DFT results

At the HISS level, an O vacancy with added N near the interface of amorphous HfO2 on amorphous SiO2 (2.7 Å into the amorphous HfO2 from interface 1) (remark: one site in one model; a metastable level in HSE06; the same calculation in HSE06 missed its lab check) shows an Et − Ev (+1/0), a-HfO₂ of 2.65 eV and an Et − Ev (0/-1), a-HfO₂ of 2.92 eV. At the r2SCAN level, an O atom (bonded to 1 In, 1 Ga and 1 Zn; 3.94 Å from the defect) at an O vacancy holding two H (charge 0; as two H on metals; the missing O was bonded to 2 In and 2 Zn; nearest metals In at 2.2 Å, In at 2.2 Å, Zn at 2.4 Å, Zn at 3.1 Å and Zn at 3.1 Å) in In-Ga-Zn oxide (amorphous, 2:1:3 metal atomic ratio) (remark: not checked against measurements; a learned potential made the glass; with the core hole its sign may differ) shows an initial-state ΔBE(O 1s) vs. the O mean in the defect-free film of 0.02 eV and an initial-state chemical shift of the O 1s XPS binding energy from the same atom's defect-free value of -0.04 eV. At the RPBE//rev-vdW-DF2 level, SiH₄* → SiH₃* + H* on Ru(0001) precovered with 11.8 F/nm² (1.02 nm² cell) (remark: not checked against measurements; an adsorbed state may be short-lived) shows a surface reaction energy ΔE, each adsorbate in its own cell of -0.15 eV. According to DD-RSH-CAM, Re substituting for Ga in ordered Ga₀.₈₇₅Al₀.₁₂₅As (F-43m, no. 216) (an ordered alloy, on the 4a site with 4 As neighbours at a mean 2.46 Å) has a maximum stable charge state of 1 e. According to r2SCAN+rVV10, an unsupported (101) nanosheet comprising 8 cationic layers of orthorhombic Pca21-Hf₀.₅Zr₀.₅O₂ (polar axis c, Hf and Zr in alternate planes, with 3 × (O replaced by NH) on each face per 37 Å² cell) (remark: not checked against measurements; includes the effect of the field from its faces' net charge; it may have no barrier to the lower form; only metastable) has an E_rel with respect to the lowest minimum located for this film of 39 meV per cation. According to rev-vdW-DF2, an ordered monolayer of the amine C8H19N (R-NH2 → RNH2*, R = octyl) on bare Rh(111) (4.02 molecules per nm², 1 per cell) (remark: this kind of calculation missed its lab check) has a film thickness from the topmost atom of the uncoated substrate to the topmost atom of the monolayer, ignoring hydrogen of 9.0 angstrom. According to B2GP-PLYP-D3(BJ)//ωB97X-D3(BJ), the gas-phase dissociation W(CO)4(NCMe) → W(CO)4 + MeCN (NCMe: acetonitrile) (remark: not checked against measurements) has a bond dissociation energy (BDE) at 0 K of 1.66 eV. According to r2SCAN, a Zn atom (bonded to 4 O and 1 H; to 4 O without the defect; 1.87 Å from the defect) at interstitial H (charge -1; as H on metal; nearest metals In at 1.8 Å, Zn at 1.9 Å, Zn at 2.1 Å, In at 2.9 Å and In at 2.9 Å) in amorphous In-Zn oxide (In:Zn = 1:2) (remark: such values missed their lab check; a learned potential made the glass; usually not the lowest form at this charge) has a ⁶⁷Zn quadrupolar coupling constant C_Q of 25.2 MHz and an electric field gradient asymmetry parameter of 0.41.